Simulation summary

La2BeAl2O7 in P-421m, (201) surface | DFT-r2SCAN | ionization potential: 5.9 eV
orthorhombic AlLiC (011) in Pnma | r²SCAN+rVV10 | ionization potential: 3.1 eV